First-principles data

With r²SCAN, we obtain for MgAg$_{2}$Au (F$\bar{4}$3m) an optical absorption per unit volume of a small spherical particle in water between 400 and 700 nm of 24 μm²/μm³ and an optical absorption per unit volume of a small spherical particle in water between 700 and 1350 nm of 0.76 μm²/μm³.